C on O's site next to Mg on Hf's site in monoclinic HfO2 [P21/c] (charge 0, spin 1, on the O site with 3 Hf at a mean 2.08 Å, about C1 symmetry, nucleus: O with 1 C at 1.33 Å, 1 Mg at 2.15 Å and 2 Hf at 2.18 to 2.73 Å, 1.33 Å from the atom with the most spin) was studied in DD-PBE0 on HSE06 geometries (remark: the ground state is unsure), where its isotropic hyperfine interaction with the oxygen-17 nucleus equals -13.2 MHz, its anisotropic ¹⁷O hyperfine coupling constant b (A∥ = a + 2b) equals 12.4 MHz, its ¹⁷O quadrupole coupling constant equals -5.99 MHz and its net spin within the atom's Voronoi cell equals 0.285 electrons.